DFT results

PBEsol run on Ru4Zn2GaGe (P4/mmm) finished: B0 = 227 GPa
r2SCAN run on Be3Zn3S4Te2 (P3m1) finished: lowest zone-center optical phonon frequency (negative if imaginary) = 41.45 cm^-1, average lattice thermal conductivity at 300 K = 13.37 W/m·K, basal-plane (⊥ c) lattice thermal conductivity at T = 300 K = 15.41 W/m·K, isotopically pure lattice thermal conductivity κ_pure at 300 K, averaged over x, y and z = 14.32 W/m·K
PBEsol run on Sc3Au2Zn (P4/mmm) finished: mean atomic volume = 18.6 Å^3/atom
PBEsol run on HfPdGa2 (P4/mmm) finished: enthalpy of formation = -0.59 eV per atom
TM run on Al4BN5 (R3m) finished: theoretical minimum direct band gap = 3.779 eV
WC run on NbRhPb (F-43m) (remark: doubtful: it includes the strain energy of another functional's geometry) finished: enthalpy of formation = -0.11 eV per atom
r2SCAN run on RuRh (I41/amd) finished: ρab (phonon-limited, 300 K) = 9.381 micro-ohm cm, phonon contribution to the c-axis resistivity at 300 K = 11.88 micro-ohm cm, electron-phonon interaction constant lambda = 0.663, 300 K electron mean free path = 4.560 nm
PBEsol run on Na3GaP2O8 (C2/m) finished: B0 = 86 GPa
MACE-MPA-0 (machine-learned potential) run on SrMgS2O8 (R-3), (0001) plane strained biaxially by +1.5% finished: mean atomic volume = 12.5 Å^3/atom
PBEsol run on VCr3 (Immm) finished: transverse wave speed cT in a polycrystalline solid = 3.876 km s⁻¹, Debye temperature ΘD from the average sound velocity = 571.6 K
PET-OMat-S (machine-learned potential) run on Ag2ZnSiTe4 (I-4), in the unit cell of Ag2ZnTiTe4 (remark: without LO-TO splitting) finished: highest phonon wavenumber at q = 0 (without LO–TO splitting) = 313 cm^-1
HSE06 run on BeHg2ZnTe4 (R3m), (10-10) plane strained biaxially by -1.2% finished: theoretical minimum direct band gap = 0.852 eV, strain energy per atom = 2.276 meV/atom, average of the two in-plane principal stresses (tension taken as positive) = -1.006 GPa
HSE06 run on RuRhAu2 (I-4m2) finished: lowest zone-center optical phonon frequency (negative if imaginary) = 129.0 cm^-1
PBEsol run on Ta2NbW3 (Cmmm) finished: mean density of states in a window of roughly ±0.2 eV centred on EF = 0.716 states/eV per atom, Voigt–Reuss–Hill shear modulus = 86.03 GPa, VRH-averaged elastic modulus E = 232.3 GPa, free-carrier plasma energy averaged over all directions = 7.710 eV, orientationally averaged ρλ figure of merit = 6.697 10⁻¹⁶ Ω m², Poisson's ratio (Voigt–Reuss–Hill average) = 0.350
PET-OMat-S (machine-learned potential) run on Mg2AuGa3 (Pmm2) (remark: doubtful: it relaxed to a cell whose proportions differ from the given one's by over 8%) finished: Voigt–Reuss–Hill shear modulus = 11.51 GPa, VRH-averaged elastic modulus E = 32.41 GPa, Poisson's ratio (Voigt–Reuss–Hill average) = 0.408, polycrystalline P-wave velocity = 3.326 km s⁻¹, transverse wave speed cT in a polycrystalline solid = 1.309 km s⁻¹, Debye temperature ΘD from the average sound velocity = 166.3 K
PBEsol run on Zr3Pd4P4 (I-42m) finished: mean atomic volume = 16.9 Å^3/atom
MACE-MPA-0 (machine-learned potential) run on Ta4ZrNbC2N4 (Cm) finished: B0 = 256 GPa
RS-DDH run on PoGa2S4 (I4/m) finished: theoretical band gap = 2.64 eV
r2SCAN+rVV10 run on MgZnZr6O2 (Fm-3m) finished: mean density of states in a window of roughly ±0.4 eV centred on EF = 0.889 states/eV per atom
PBEsol run on Zr3AuZn2 (P4mm) finished: mean density of states in a window of roughly ±0.2 eV centred on EF = 0.484 states/eV per atom, Voigt–Reuss–Hill shear modulus = 40.09 GPa, VRH-averaged elastic modulus E = 108.4 GPa, elastic stiffness coefficient c11 = 152.8 GPa, elastic stiffness coefficient c12 = 98.33 GPa, elastic stiffness coefficient c13 = 113.2 GPa
PBEsol run on BaCaAu2Ag2 (P-3m1), at 2 GPa finished: lowest zone-center optical phonon frequency (negative if imaginary) = 53.57 cm^-1
PBEsol run on MgBeSi2As4 (I-4) finished: elastic stiffness coefficient c13 = 54.36 GPa, elastic stiffness coefficient c33 = 107.3 GPa, elastic stiffness coefficient c44 = 49.79 GPa, Poisson's ratio (Voigt–Reuss–Hill average) = 0.271, polycrystalline P-wave velocity = 5.639 km s⁻¹, transverse wave speed cT in a polycrystalline solid = 3.159 km s⁻¹
optB88-vdW run on tetragonal strontium hafnate (I4/mcm) finished: mean atomic volume = 13.7 Å^3/atom
PBEsol run on hR24-tungsten triboride finished: enthalpy of formation = -0.33 eV per atom